Calculated properties

tetragonal Pt2Si(100), 3.9 Å film by PBE (remark: doubtful) -> electronic density of states near the Fermi level (within about 0.2 eV) 0.422 states/eV per atom
Mo, (001)-oriented film, about 11 Å thick, with Ta for the outermost Mo by PBEsol -> electronic density of states near the Fermi level (within about 0.2 eV) 0.972 states/eV per atom